First-principles data

Task: estimate the r2SCAN ΔSCF result for the Cl–Sc complex (ClC–ScSi) in 4H-SiC (space group P63mc) (4H polytype, charge 0, on the C site with 4 Si at 1.89 Å and the Si site with 4 C at 1.88 to 1.89 Å, atom: Si with 3 C at 1.85 Å and 2 Si at 2.43 to 2.45 Å, 2.7 Å from the defect) (remark: such values missed their lab check; the frozen core may make Si's shifts 10 to 20% too large).
Answer: core-level Si 2p binding-energy shift (relative to the same site in the perfect crystal) -1.37 eV, core-level Si 2p binding-energy shift (relative to the mean over Si's sites in the perfect crystal) -1.36 eV, initial-state part of the Si 2p shift (relative to the same site in the perfect crystal) -0.80 eV and final-state (screening) part of the Si 2p shift (relative to the same site in the perfect crystal) -0.57 eV

Task: estimate the r2SCAN+rVV10 result for isolated Co(ads) on biaxially strained Ag(111) (ε = −1.5%, compressive) (remark: not checked against measurements).
Answer: hopping diffusion barrier in the easiest direction 0.052 eV

Q: What does DD-PBE0 on HSE06 geometries give for Tc on Hf's site in monoclinic HfO2 (space group P21/c) (charge +2, spin 1/2, about C1 symmetry, nucleus: Hf with 7 O at 2.02 to 2.27 Å, 3.32 Å from the atom with the most spin)?
A: The net spin on the atom (in its Voronoi cell) is 0.001 electrons.

Task: estimate the r2SCAN meta-GGA result for oxygen interstitial (O_i) in low-density amorphous InGaZnO4, density 5.53 g/cc (at a site where it rests at charge 0 as a peroxide ion, with O bonded to Ga at 1.86 Å, and O bonded to Zn at 2.12 Å, Zn at 2.14 Å, In at 2.22 Å, Fermi level at the conduction band minimum, against ½O2) (remark: a learned potential made the glass; not checked against measurements, and a related check on crystals missed; a single hole may be bound too weakly; one site in one model).
Answer: formation energy (charge -1) -0.21 eV

Task: estimate the harmonic transition-state theory on optB88-vdW//rev-vdW-DF2 result for the surface reaction SiH2Cl2(ads) → SiHCl2(ads) + H(ads) on Co/Si-terminated CoSi(100) initially covered with CH2CHCH2 at 3.4 per nm² (1.17 nm² surface supercell) (remark: the same calculation in rev-vdW-DF2 missed its lab check on clean surfaces' barriers; the layer rearranges into a higher form than its reference, and a lower one may exist).
Answer: log10 of the backward rate constant in s⁻¹ (300 °C, per site at unit coverages) 12.5 and log10 of the reaction probability per collision from the gas (300 °C, if the layer doesn't block it) 0.0

Q: What does rev-vdW-DF2 give for atomic Si adsorbed on Co/Si-terminated CoSi2(110)?
A: The net Bader charge on the adsorbate is 0.28 e, the work function change on adsorption (one adsorbate per 1.21 nm²) is 0.02 eV and the highest harmonic wavenumber of the adsorbate is 312 cm-1.

Q: What does r2SCAN on HSE06 geometries give for the P–vacancy complex (PIn–VIn) in zincblende InP (charge 0, spin 1/2, about Cs symmetry, nucleus: P with 4 In at 2.56 to 2.58 Å, 4.07 Å from the atom with the most spin, mean of 2 alike) (remark: a lower, rearranged state exists; the isotropic part lacks core polarization)?
A: The isotropic ³¹P hyperfine coupling a is 39.8 MHz and the axial ³¹P hyperfine coupling b (A∥ = a + 2b) is 15.9 MHz.

Q: What does G0W0@ωB97X-D3(BJ)//ωB97X-D3(BJ) give for gaseous InMe2(OSiMe3) (name: dimethyl(trimethylsiloxo)indium) (remark: not checked against measurements)?
A: The binding energy of occupied level 14 (counted from the highest, with levels of like energy grouped) is 24.2 eV, the binding energy of occupied level 15 (counted from the highest, with levels of like energy grouped) is 24.6 eV and the binding energy of occupied level 16 (counted from the highest, with levels of like energy grouped) is 28.4 eV.